Simulation summary

* 9M-BaIrO3, tin dopant on an iridium site (site 2 of 4), 1/6 substitution: DFT-HSE06 net spin moment of the cell 3 μB, largest spin moment on one atom 0.544 μB
* ScAlTiO5 in Cmc21, orthorhombic, chlorine dopant on an oxygen site (site 1 of 5), 1/30 substitution: r²SCAN+rVV10 net spin moment of the cell 1 μB, largest spin moment on one atom 0.743 μB
* RbFeS2 in Immm, orthorhombic, magnesium dopant on an iron site, 1/8 substitution: DFT (LDA) net spin moment of the cell 4.072 μB, largest spin moment on one atom 3.232 μB
* CsLiHgSe2 in I-4m2, tetragonal, cobalt dopant on a lithium site, 1/5 substitution: DFT-PBEsol net spin moment of the cell 2.075 μB, largest spin moment on one atom 1.900 μB
* Ca2CrTaO6 in C2/m, monoclinic, lead dopant on a chromium site, 1/4 substitution: vdW-DF-C09 (remark: not the ground state; doubtful: the moment doesn't fit the electron count, so bands are partly filled on this k-mesh) net spin moment of the cell 9.093 μB, largest spin moment on one atom 2.705 μB
* ordered BaSe0.25Te0.75 in Pmmm, orthorhombic, neutral barium vacancy (site 3 of 3), 32-atom supercell: DFT-PBEsol (remark: doubtful: the moment doesn't fit the electron count, so bands are partly filled on this k-mesh) net spin moment of the cell 0.738 μB, largest spin moment on one atom 0.111 μB
* CsB3H3 in Fm-3m, cubic, silicon dopant on a boron site, 1/24 substitution: DFT-PBEsol (remark: doubtful) net spin moment of the cell 0.251 μB, largest spin moment on one atom 0.022 μB
* Li2B2S5 in Cmcm, orthorhombic, antimony dopant on a sulfur site (site 1 of 3), 1/30 substitution: DFT-r2SCAN net spin moment of the cell 1 μB, largest spin moment on one atom 0.191 μB
* Co3Se4O10Cl2 in C2/m, monoclinic, neutral selenium vacancy, 38-atom supercell: DFT-r2SCAN net spin moment of the cell 20 μB, largest spin moment on one atom 2.828 μB
* Cd3Hg3S5Te in P3m1, Al substituting for Hg (site 3 of 3), 1 in 9: SCAN+rVV10 (remark: doubtful) net spin moment of the cell 0.334 μB, largest spin moment on one atom 0.037 μB
* Ca2AgO6I in R3, neutral Ca vacancy (site 2 of 2), 30-atom cell: DFT (LDA) (remark: doubtful: the moment doesn't fit the electron count, so bands are partly filled on this k-mesh) net spin moment of the cell 0.997 μB, largest spin moment on one atom 0.200 μB
* K2LaO6I in Fm-3m, N substituting for O, 4.17% N: DFT-PBEsol net spin moment of the cell 1 μB, largest spin moment on one atom 0.557 μB
* ordered Cd0.5Zn0.5Te in R3m, rhombohedral, indium dopant on a zinc site, 1/7 substitution: DFT-r2SCAN (remark: doubtful) net spin moment of the cell 0.500 μB, largest spin moment on one atom 0.117 μB
* ordered W0.5Mo0.5S0.25Te1.75 in P1, triclinic, neutral interstitial molybdenum, 24-atom supercell: r²SCAN+rVV10 (remark: doubtful: the moment doesn't fit the electron count, so bands are partly filled on this k-mesh) net spin moment of the cell 0.889 μB, largest spin moment on one atom 0.596 μB
* Ba2FeTaO6 in Fm-3m, cubic, neutral tantalum vacancy, 40-atom supercell: MS-B86bl (remark: not the ground state) net spin moment of the cell 15 μB, largest spin moment on one atom 3.781 μB
* Fe2O3 in R-3c, rhombohedral, copper dopant on an iron site, 1/16 substitution: DFT-HSE06 (remark: doubtful) net spin moment of the cell 73 μB, largest spin moment on one atom 4.267 μB
* CaCoC2O6 in R-3, rhombohedral, neutral cobalt vacancy, 40-atom supercell: DFT-r2SCAN net spin moment of the cell 11 μB, largest spin moment on one atom 3.002 μB
* ordered Ba0.125Sr0.875TiO3 in Pm-3m, cubic, neutral oxygen vacancy (site 1 of 2), 40-atom supercell: DFT-PBEsol (remark: doubtful: the moment doesn't fit the electron count, so bands are partly filled on this k-mesh) net spin moment of the cell 1.191 μB, largest spin moment on one atom 0.210 μB
* Zn2GeO4 in I41/amd, tetragonal, gallium dopant on a germanium site, 1/4 substitution: EV93 net spin moment of the cell 0.978 μB, largest spin moment on one atom 0.098 μB
* NaBH3 in P-1, triclinic, neutral interstitial boron, 60-atom supercell: DFT (LDA) net spin moment of the cell 1 μB, largest spin moment on one atom 0.078 μB
* WMo2Se2Te4 in P-6m2, hexagonal, antimony dopant on a tungsten site, 1/4 substitution: DFT-r2SCAN (remark: doubtful) net spin moment of the cell 0.125 μB, largest spin moment on one atom 0.030 μB
* ordered CaBr1.5Cl0.5 in Pm, monoclinic, bismuth dopant on a calcium site (next to 5 Br and 1 Cl), 1/8 substitution: r²SCAN+rVV10 net spin moment of the cell 1 μB, largest spin moment on one atom 0.440 μB
* ordered Hf0.25Zr0.5Ti0.25O2 in C2/m, monoclinic, hydrogen dopant on an oxygen site (next to 1 Hf and 2 Zr), 1/24 substitution: r²SCAN+D3(BJ)-ATM net spin moment of the cell 1 μB, largest spin moment on one atom 0.697 μB
* CuMoO4-III, chlorine dopant on an oxygen site (next to 1 Cu and 2 Mo), with 6.25% chlorine: HISS (remark: not the ground state) net spin moment of the cell 3 μB